Computed values

Crystal  Space group  Functional  Bulk modulus [GPa]
Hf$_5$C$_4$N  Immm, No. 71  DFT-r2SCAN  253
Ca$_5$Ag$_4$Ge  P4/mmm, No. 123  DFT-r2SCAN  42
MoZn$_7$  Fm$\bar{3}$m, No. 225  DFT-r2SCAN  118
Ti$_2$CrPt$_2$CuAl$_2$  P$\bar{4}$m2, No. 115  DFT-r2SCAN  186
Pt$_2$Cu$_2$Au$_3$  P$\bar{1}$, No. 2  DFT-r2SCAN  180
ZrNb$_3$Fe$_8$  R3m, No. 160  DFT-r2SCAN  160
wolframite-type MnMoO4  P2/c  r2SCAN+U  129
La$_6$GeSb$_2$Te$_3$  C2/m, No. 12  r2SCAN+rVV10  59
Zn$_9$Mn$_3$(PO$_4$)$_8$  P$\bar{1}$, No. 2  r2SCAN+U  79
LaMnGaO$_5$  Pbam, No. 55  r2SCAN+U  179
CoPt$_5$  C2/m, No. 12  DFT-r2SCAN  250
Sn$_6$TeSe$_2$S$_3$  C2/m, No. 12  r2SCAN+rVV10  39
CrNi5  P-62m  DFT-r2SCAN  205
MgCu$_4$Zn$_8$  I4/mmm, No. 139  DFT-r2SCAN  108
Ti$_2$VC$_2$  C2/m, No. 12  DFT-r2SCAN  197
La$_4$Mg$_3$Sn  R$\bar{3}$m, No. 166  DFT-r2SCAN  38
Co$_5$Si  C2/m, No. 12  DFT-r2SCAN  214
Cu$_2$SnS$_2$  Pm, No. 6  DFT-r2SCAN  41
AlCrW2O8  P2/c  r2SCAN+U  231
α-GaO(OH)  -  DFT-r2SCAN  141
ErPdGe  Imm2, No. 44  DFT-r2SCAN  113
Mg2Cu  Fddd  DFT-r2SCAN  62
Mg6CuIn2  P-62m  DFT-r2SCAN  49
Mn2Pd6Cu  P42/mnm  DFT-r2SCAN  161